Calculated properties

At the PBE0@PBE level, the neutral V$_{Pt}$ defect in SnPtS$_{4}$ in P3m1, trigonal (24-atom simulation cell) (remark: doubtful) shows a computed widest gap in the density of states around E$_{F}$ of 1.885 eV and a computed E$_{LUMO}$ − E$_{HOMO}$ of 1.885 eV.
According to r²SCAN, CaRhZn in Pnma has an a-axis length of 7.127 Å, a cell length b of 4.382 Å, a lattice parameter c of 7.318 Å, a volumetric mass density of 6.056 g/cm³, a mean nearest-neighbor separation of 2.694 Å and a minimum atomic pair distance r$_{min}$ of 2.545 Å.
According to HSEsol, the (10-10) surface plane of Cd$_{3}$SSe$_{2}$ in P6$_{3}$mc, hexagonal (slab thickness = 3.7 Å) (remark: doubtful: it includes the strain energy of another functional's geometry) has a surface formation energy of 0.29 J/m2.
According to GGA-PBEsol, CrAg$_{8}$ in I4/mmm, tetragonal has a DOS near E$_{F}$ (about ±0.4 eV) of 0.316 states/eV per atom and a largest local spin magnetic moment μ$_{spin}$ of 3.859 μ_B.
According to HSE, ZrSnS$_{4}$ in Pmn2$_{1}$, orthorhombic has a computed widest gap in the density of states around E$_{F}$ of 0.923 eV and a computed E$_{LUMO}$ − E$_{HOMO}$ of 0.923 eV.
At the r²SCAN+rVV10 level, the (010) surface plane of YHfNi$_{2}$Al$_{4}$ in Amm2, orthorhombic (slab thickness = 4.1 Å) shows a surface formation energy of 2.05 J/m2.
According to AM05, the Hf$_{Bi}$ defect (site 2 of 2) in Bi$_{2}$O$_{2}$ClBr in P4mm, tetragonal (1-in-8 replacement) has a computed widest gap in the density of states around E$_{F}$ of 2.466 eV and a computed E$_{LUMO}$ − E$_{HOMO}$ of 0.000 eV.
At the PBE0 level, Al substituting for Ga in BaMnGa3 in P4/mmm (1 in 18) (remark: doubtful) shows a computed widest gap in the density of states around E$_{F}$ of 0.337 eV and a computed E$_{LUMO}$ − E$_{HOMO}$ of 0.337 eV.
At the PET-MAD-S 1.6+D3(BJ) (machine-learned potential) level, In2TeS4 in C2/m shows a B$_{0}$ of 22 GPa.
According to BEEF-vdW, the (001) surface plane of strontium mononitride in C2/m, monoclinic (slab thickness = 6.6 Å) has a DOS near E$_{F}$ (about ±0.2 eV) of 0.861 states/eV per atom.
At the r²SCAN+rVV10 level, the Mn$_{Zn}$ defect (site 1 of 2) in zinc diarsenide in P2$_{1}$/c, monoclinic (1-in-8 replacement) shows a total spin moment m$_{s}$ of the cell of 4.989 μ_B and a largest local spin magnetic moment μ$_{spin}$ of 4.189 μ_B.
At the PBEsol+DMFT level, the (110) surface plane of alpha-iron disilicide (slab thickness = 5.7 Å) shows a highest long-lived on-site d-electron moment in the paramagnetic (PM) phase of 0.384 μ_B, a max. d-shell μ$_{inst}$ of 1.683 μ_B and a quasiparticle mass enhancement of 1.410.